First-principles data

* IrMg₃Ca₂ (101̄0) (P6₃/mmc), t_film = 5.1 Å: DFT-PBEsol surface energy γ 0.7 J m-2
* InAuTe₂ (Pbcn), neutral tellurium-on-indium antisite defect, supercell size: 32 atoms, reference: pure elements: rev-vdW-DF2 (remark: doubtful: it includes the strain energy of another functional's geometry) formation energy 1.7 eV